Task: estimate the HSE06-D3(BJ)//r²SCAN+rVV10 with a CCSD(T) cluster correction result for the etch step (*O)SiF3 + HCl(g) + NH3(g) → *OH + NH3(g) + SiClF3(g) (HCl breaking the last Si-O back bond, with NH3 as the proton's relay; once the site has reacted with 1 HF) on hydroxylated α-quartz SiO2(0001) (9.7 geminal silanols/nm²) (1.44 nm² cell) (remark: not checked against measurements).
Answer: reaction energy (from the separated reactants to the separated products) 0.36 eV, reaction energy (from the separated reactants to the adsorbed products, before desorption) -0.03 eV and desorption energy of both gaseous products 0.39 eV

Task: estimate the optB88-vdW//rev-vdW-DF2 result for the reaction Rh(EtCp)(cod)* → Rh(cyclo[C(CHCH3)CHCHCHCH])(cod)* + H* on Rh(211) (cod: 1,5-cyclooctadiene) (remark: this method puts whole depositions too far uphill; an adsorbate's ring lies on the surface, and has nearly left its metal; a bond is so stretched that an adsorbate may be little more than its pieces).
Answer: reaction energy (each species adsorbed separately) -1.07 eV

Q: What does optB88-vdW//rev-vdW-DF2 give for the reaction Al(CH3CH(CH2)CH3)2Cl* → Al(CH3CH(CH2)CH3)Cl* + CH3CH(CH2)CH3* on Al-terminated D023-ZrAl3(110) (remark: this method puts whole depositions too far uphill)?
A: The reaction energy (each species adsorbed separately) is -0.23 eV.

Q: What does optB88-vdW//rev-vdW-DF2 give for the reaction SiN(CH3)2* → N(CH3)2* + Si* on Ru/Si-terminated CsCl-type RuSi(110) precovered with 6.2 C per nm² (0.97 nm² cell) (remark: not checked against measurements; the surface itself rearranges; the layer rearranges into a higher form than its reference, and a lower one may exist; an adsorbed state may be short-lived; may include a further rebuilding of the surface)?
A: The reaction energy (each species adsorbed separately) is -0.84 eV.

Task: estimate the rev-vdW-DF2 result for CH3C(CH)NH2* → CH2C(CH)NH2* + H* on θ-CuAl2(101) (Al/Cu-terminated) (remark: not checked against measurements; the surface itself rearranges).
Answer: reaction energy (each species adsorbed separately) 0.40 eV

Task: estimate the r²SCAN+rVV10 result for the reaction SiH2CH3* → SiH2* + CH3* (decomposition of an adsorbed fragment; the group's CH3 moves to a surface Si atom that is two bonds from its site, and its Si atom bonds to a surface Si atom that is bonded to its site) at two neighbouring rebonded atoms at a step's foot (Si-SiH2CH3 and Si-H) on rebonded SB-stepped Si(001)-2×1 surface (otherwise bare) (4.73 nm² cell) (remark: not checked against measurements; a bare dimer is flat rather than buckled in some state; its electronic state is in doubt; the steps were kept buckled, though a level form with spins is lower in some methods).
Answer: reaction energy -0.73 eV and reaction energy (to the product, at the best site found) -0.96 eV

Task: estimate the optB88-vdW//rev-vdW-DF2 result for the reaction CHCCHCHO* → CCHCHO* + CH* on Pt(111) (remark: not checked against measurements).
Answer: reaction energy (each species adsorbed separately) -0.65 eV

Q: What does optB88-vdW//rev-vdW-DF2 give for the reaction SiHF* → SiH* + F* on Si/Ti-terminated Ti5Si3(0001) (remark: not checked against measurements; the program warned about an electronic state)?
A: The reaction energy (each species adsorbed separately) is -0.93 eV.

Q: What does RPBE//rev-vdW-DF2 give for the reaction Al(C2H5)* + H* → Al* + C2H6* on Al/Cu-terminated η2-CuAl(001) (axes b < c < a) (remark: this method puts whole depositions too far uphill)?
A: The reaction energy (each species adsorbed separately) is -0.15 eV.

Task: estimate the RPBE//rev-vdW-DF2 result for the dissociation of BHOC(CF3)(CHC(CF3)(O))* into hfac* and BH* on the Ir(100) surface (hfac: hexafluoroacetylacetonate) (remark: not checked against measurements).
Answer: reaction energy (each species adsorbed separately) -0.56 eV

Q: What does optB88-vdW//rev-vdW-DF2 give for cyclo[CH2CH2CH2CH2CH2]* + * → cyclo[CH2CH2CH2CH2CH]* + H* on RuAl(110) (Al/Ru-terminated) (remark: not checked against measurements)?
A: The reaction energy (each species adsorbed separately) is 0.03 eV.

Task: estimate the rev-vdW-DF2 result for the reaction Ni(CH3C(O)CHC(CH2)O)* → Ni* + CH3C(O)CHC(CH2)O* on Ni/Si-terminated NiSi(010) (axes b < a < c) (remark: this method puts whole depositions too far uphill).
Answer: reaction energy (each species adsorbed separately) -0.89 eV